First-principles data

Crystal & Space group & Theory & Result \\
\hline
KNaWF6 & P-31c & r2SCAN+U shifted to the HSE06 gap & static refractive index n(0) 1.44; ion-clamped dielectric constant 2.09; n at 589 nm 1.46; long-wavelength birefringence 0.017; refractive-index anisotropy at 589 nm 0.015; direct absorption onset at α = 1 μm⁻¹ 6.12 eV \\
Tl2BaPbCl6 & P21/c & r2SCAN+rVV10 & atomic volume 32 Å^3/atom \\
InPdSr2 & R3m, no. 160 & r2SCAN+rVV10 & principal EFG component Vzz at the Pd site 7.26 ×10²¹ V/m²; asymmetry parameter of the electric field gradient at Pd 0.00; abs(CQ) for Pd 116 MHz; position of the highest-frequency peak in the palladium NQR spectrum 34.8 MHz; principal EFG component Vzz at the In site 14.3 ×10²¹ V/m²; asymmetry parameter of the electric field gradient at In 0.00 \\
TaMnTe5 & Cmcm, no. 63 & r2SCAN+rVV10 & total DOS at the Fermi energy calculated with SOC 0.22 per eV per atom \\
FeSc3Ca & Pm-3m, no. 221 & r2SCAN & Im ε_inter at ħω = 0.5 eV 37; Im ε_inter at ħω = 0.75 eV 31; Im ε_inter at ħω = 1 eV 23; Im ε_inter at ħω = 1.25 eV 20; Im ε_inter at ħω = 1.5 eV 17; Im ε_inter at ħω = 2 eV 20 \\
Ni5SbSe2 & I4/mmm, no. 139 & r2SCAN+rVV10 & number of 4p electrons per selenium atom in filled states 4.5; band center ε_4p − EF of occupied Se states -4.21 eV \\
Cu2Pt5W & I4/mmm, no. 139 & r2SCAN & D(EF) 0.93 per eV per atom \\
ordered ZrIn0.75Al0.25 & P4/mmm, no. 123 & r2SCAN & Zr–Al nearest-neighbor distance 2.97 Å; In–In nearest-neighbor distance 3.11 Å; Zr–Zr nearest-neighbor distance 3.11 Å \\
PuSrKCl6 & P-31c, no. 163 & r2SCAN+rVV10 & saturation magnetisation μ_0M_s 0.20 T \\
Eu(OH)3 & P63/m & r2SCAN & principal EFG component Vzz at the O site 12.9 ×10²¹ V/m²; asymmetry parameter of the electric field gradient at O 0.04; abs(CQ) for O 7.99 MHz; position of the highest-frequency peak in the oxygen NQR spectrum 2.40 MHz; principal EFG component Vzz at the H site 4.54 ×10²¹ V/m²; asymmetry parameter of the electric field gradient at H 0.01 \\
Au2Ti6ON & Fm-3m, no. 225 & r2SCAN & Ti 3d projected DOS at the Fermi level (states/eV per Ti atom) 0.63; Au 5d projected DOS at the Fermi level (states/eV per Au atom) 0.092; O 2p projected DOS at the Fermi level (states/eV per O atom) 0.030; N 2p projected DOS at the Fermi level (states/eV per N atom) 0.033 \\
SrCaInN & Cmcm & r2SCAN & ⟨q_Bader⟩(Sr) 1.35 e; ⟨q_Bader⟩(Ca) 1.38 e; ⟨q_Bader⟩(In) -0.72 e; ⟨q_Bader⟩(N) -2.01 e \\
Ba3MgPu2O9 & P-3m1 & r2SCAN & in-plane (ab) electron effective mass 20 m₀ \\
CaNi2Al10 & Cmcm & r2SCAN & product of resistivity and electron mean free path along the least favourable axis 29.1 ×10⁻¹⁶ Ω m² \\
Cu2Pd5 & C2/c, no. 15 & r2SCAN & saturation magnetisation μ_0M_s 0.12 T; spin polarization at the Fermi level -48 % \\
Sc6AsP2Se3 & C2/m, no. 12 & r2SCAN & G 62.7 GPa; Young's modulus of elasticity 153 GPa; Poisson's coefficient ν 0.22; mass density 4.47 g cm⁻³; bulk modulus B 91.7 GPa; universal anisotropic index 0.35 \\